gaseous GaMe3(py)⁺, doublet, cation of: trimethyl(pyridine)gallium | ωB97X-D3(BJ) | max Hirshfeld ρ_spin on one CH₃ ligand 0.78 | Hirshfeld spin population on the C5H5N ligand 0.01